Simulation summary

We ran LAK on r2SCAN geometries on an O atom (bonded to 1 In, 1 Ga and 1 Zn at 1.86 to 2.05 Å) in amorphous InGaZnO4 generated with a cooling rate of 3 K/ps (no defects, quench #5) (remark: such values missed their lab check; a learned potential made the glass) and found that its C_Q (e²qQ/h) of ¹⁷O is 4.44 MHz.